Q: What does r²SCAN give for Cu substituting for Ni at the Σ5 (210)[001] symmetric tilt grain boundary in CsCl-type NiAl (5.45 solute atoms per nm²)?
A: The min. Cu-Ni interatomic distance, d_min is 2.47 Å, the min. Cu-Al interatomic distance, d_min is 2.48 Å, the minimum Cu-Cu distance is 2.86 Å, the q_Bader(Cu solute) is -1.10 e and the change in grain boundary normal expansion with respect to the clean boundary is 0.07 Å.